Simulation summary

SevenNet-l3i5 (machine-learned potential) gives tetragonal Pb2AlTaO6 (P4/mmm) a bulk modulus of 171 GPa.